Computed values

orthorhombic Ti₄VZn₅ in Pmmm, No. 47
functional: r²SCAN
principal component of the electric field gradient at the vanadium site: 0.74 ×10²¹ V/m²
EFG asymmetry (V): 0.70
V quadrupolar coupling constant C_Q (absolute value): 0.936 MHz
highest ν_NQR(V): 0.190 MHz

Si2N2O in Cmc21, C on N's site next to O on N's site
functional: HSE
remark: C_N–O_N(0) is lower with its parts further apart; C_N–O_N(-1) is lower with its parts further apart
metastable E(0/1-) - E_VBM: 5.63 eV
metastable E_CBM - E(0/1-): 0.96 eV

monoclinic C₇H₇N₃O₂ in Pc, No. 7
functional: r2SCAN+rVV10 shifted to the HSE06 gap
ideal solar conversion efficiency of a 0.5 micron thick PV cell without phonon-assisted absorption: 14.8 %

orthorhombic FeOF in Pnma, No. 62
functional: r2SCAN with spin–orbit coupling
orbital moment μ_L of Fe for b-axis magnetisation: 0.015 μ_B
orbital moment μ_L of O for b-axis magnetisation: -0.002 μ_B
m_L(Fe) with spins along the a direction: 0.015 μ_B
m_L(O) with spins along the a direction: 0.001 μ_B

monoclinic Hf₂IrZn in P2₁/m, No. 11
functional: r²SCAN
principal component of the electric field gradient at the iridium site: 32.3 ×10²¹ V/m²
EFG asymmetry (Ir): 0.29
Ir quadrupolar coupling constant C_Q (absolute value): 637 MHz
highest ν_NQR(Ir): 323 MHz

VCo5Ga4 in P4/mmm
functional: r2SCAN with spin–orbit coupling
MAE/V: 0.069 MJ/m³
magnetic anisotropy energy (MAE): 0.010 meV per magnetic atom

melt-quenched amorphous W₇₆La₂₄ (at.%)
functional: r²SCAN
remark: a learned potential made the glass; the density missed its lab check
mean coordination by solid-angle shells: 12.233
mean bond length by solid-angle shells: 3.109 Å

MgCu₂ Laves phase
functional: BEEF-vdW
isotropic modulus of rigidity: 34.4 GPa
isotropic modulus of elasticity E: 90.7 GPa
aggregate Poisson's ratio: 0.318
elastic stiffness c11: 117 GPa
elastic stiffness c12: 66.2 GPa
elastic stiffness c13: 66.2 GPa
expt.: shear modulus 36 GPa (Voigt average from measured stiffnesses), C11 125 GPa, C12 71.7 GPa

tetragonal SrCa₂Pt₂ in P4/mbm, No. 127
functional: r²SCAN
principal component of the electric field gradient at the platinum site: -18.9 ×10²¹ V/m²
EFG asymmetry (Pt): 0.68

C5H9AuBr3N in Pnma
functional: r2SCAN+rVV10
EFG asymmetry (N): 0.08
principal component of the electric field gradient at the gold site: -21.5 ×10²¹ V/m²
EFG asymmetry (Au): 0.46

monoclinic Ba₂ZnV₂O₈ in P2₁/c, No. 14, on the r2SCAN structure
functional: G0W0@PBE
calculated E_g: 5.64 eV

CrPt₃ contact to 4H-SiC(0001)
functional: r²SCAN
interface energy: -0.18 J/m2

BaP2 in P21/c, holes
functional: r2SCAN with spin–orbit coupling
remark: The undoped crystal's own electrons and holes change the coefficient by 10 μV/K or more up to 10¹⁸ per cm³ at 600 K and up to 10¹⁹ at 900 K, and the second set's often at heavier doping and lower temperature too. Those values hang on the gap, and on giving electrons and holes the same relaxation time. r2SCAN usually makes a gap too narrow. HSE06 gives these bands a gap of 1.12 eV
thermopower at 900 K for a doping level of 1e+18 cm⁻³: 8 μV K⁻¹

rhombohedral BaNi₂Cu in R3m, No. 160
functional: r²SCAN
mean-field critical temperature: 186 K
Curie-Weiss temperature θ_CW: 185 K
magnon bandwidth: 525 meV

triclinic GeTeSe in P1, No. 1
functional: r2SCAN+rVV10
Ge root mean square displacement (1D RMSD) at 298 K: 0.125 angstrom
Te root mean square displacement (1D RMSD) at 298 K: 0.137 angstrom
Se root mean square displacement (1D RMSD) at 298 K: 0.146 angstrom

monoclinic Al₂S₃ in Cc, No. 9
functional: r²SCAN
rms vibrational amplitude of Al in the a direction at 298 K: 0.097 angstrom
u_rms(Al) along b at 298 K: 0.097 angstrom
298 K rms displacement ⟨u_c²⟩^(1/2) of aluminum atoms: 0.092 angstrom
u_rms(S) along b at 298 K: 0.103 angstrom
298 K rms displacement ⟨u_c²⟩^(1/2) of sulfur atoms: 0.106 angstrom